formula & space group & case & method & result & experiment \\
\hline
Mg$_2$TeO$_5$ & Cmcm, no. 63 & - & r2SCAN+rVV10 & bulk elastic modulus 135 GPa & - \\
Sr2InRuO6 & P21/c & (001) surface & DFT-r2SCAN & surface energy 1.26 J/m2 & - \\
Sr$_8$Hg$_8$OS$_{15}$ & P1, no. 1 & - & HSEsol & calculated bandgap energy 3.06 eV & - \\
CoNi & Pmma, no. 51 & - & DFT-r2SCAN & shear modulus G 95 GPa; E-modulus 250 GPa & CoNi (fcc, Fm-3m): shear modulus 69.6 GPa, Young's modulus 183.4 GPa (tensile test) \\